{"formula": "thermal ALD of HfSi on Si-terminated HfSi(210) (axes b < c < a) from HfF4, then Si3H8", "case": "doses: 10 Pa for 2 s then 100 Pa for 10 s, with 5 s purges", "xc": "a mean-field microkinetic model on optB88-vdW//rev-vdW-DF2 (worse than guessing on published processes)", "remark": "this model missed its lab check; some by-products' volatility is assumed; no growth of HfSi; that may be false, as this functional puts deposition too far uphill", "net Hf growth per cycle at 100 °C [atoms/nm²]": 0.00, "net Si growth per cycle at 100 °C [atoms/nm²]": 0.00, "net Hf growth per cycle at 200 °C [atoms/nm²]": 0.00, "net Si growth per cycle at 200 °C [atoms/nm²]": 0.00, "net Hf growth per cycle at 300 °C [atoms/nm²]": 0.00, "net Si growth per cycle at 300 °C [atoms/nm²]": 0.00}